Task: estimate the PBE0 result for Li3NiCoMnO6 in C2.
Answer: highest phonon at Γ with LO-TO splitting 717 cm⁻¹

Task: estimate the r2SCAN+rVV10 result for orthorhombic aluminum tungstate in Pbcn, No. 60.
Answer: highest phonon at Γ with LO-TO splitting 1065 cm⁻¹

Q: What does r2SCAN, harmonic give for hexagonal copper monosulfide (remark: the same as without the splitting, since it is a metal in r²SCAN)?
A: The highest phonon at Γ with LO-TO splitting is 451 cm⁻¹.

Task: estimate the r2SCAN+D3 result for rocksalt strontium oxide.
Answer: highest phonon at Γ with LO-TO splitting 476 cm⁻¹ and LO phonon at Γ 476 cm⁻¹
Measurements on it find a zone-centre LO phonon of 487 cm⁻¹ (approximate, from high-frequency cut-off, second-order Raman).

Task: estimate the DFT-PBE result for titanium nitride (remark: the same as without the splitting, since it is a metal in PBE).
Answer: highest phonon at Γ with LO-TO splitting 506 cm⁻¹

Task: estimate the DFT-PBEsol result for cubic nickel(II) oxide.
Answer: highest phonon at Γ with LO-TO splitting 426 cm⁻¹ and LO phonon at Γ 426 cm⁻¹
In the lab, it shows a zone-centre LO phonon of 580 cm⁻¹.

Q: What does r2SCANh give for rocksalt rubidium fluoride?
A: The highest phonon at Γ with LO-TO splitting is 276 cm⁻¹ and the LO phonon at Γ is 276 cm⁻¹.
Measurements on RbF (Fm-3m) find a zone-centre LO phonon of 286 cm⁻¹ (NaCl structure, 80 K, inelastic neutron scattering).

Q: What does DFT (r2SCAN) give for orthorhombic YFeO3 in Pnma (remark: with HSE06's ε∞)?
A: The highest phonon at Γ with LO-TO splitting is 689 cm⁻¹.